Calculated properties

We ran r²SCAN on W replacing Cu at the peak of the γ-surface path for a 1/2[1-10] displacement on (110) in copper (Fm-3m, #225) (remark: not checked against measurements) and found that its ΔE<sub>seg</sub> (site adjacent to the fault plane, nearest position, negative = segregation favored) is 0.161 eV and its minimum segregation energy among sites near the fault, negative if attractive is -0.074 eV. When Sn substituting for Si at an extrinsic stacking fault (ESF) on (111) in carborundum (F-43m, #216) (charge state 0) is calculated with r²SCAN (remark: not checked against measurements), the ΔE<sub>seg</sub> (site adjacent to the fault plane, nearest position, negative = segregation favored) is 0.002 eV, the minimum segregation energy among sites near the fault, negative if attractive is -0.042 eV and the Δγ per 1% of sites (dilute random solution estimate) is 0.2 mJ/m². When Ge substituting for Ru at the I1 intrinsic stacking fault on (0001) in ruthenium metal (P6<sub>3</sub>/mmc, #194) is calculated with PBEsol on r²SCAN geometries (remark: not checked against measurements; the reference site may not be converged), the ΔE<sub>seg</sub> (site adjacent to the fault plane, nearest position, negative = segregation favored) is -0.313 eV. When the Co/Si-terminated CoSi(100) slab with Ni substituted for one of its top-layer Si atoms is calculated with rev-vdW-DF2 (remark: this method missed its lab check on pure metals; magnetic, but relaxed without spin), the segregation energy E<sub>seg</sub> with respect to the same type of site at a depth of 4.4 Å (negative if this site is favoured) is 0.16 eV.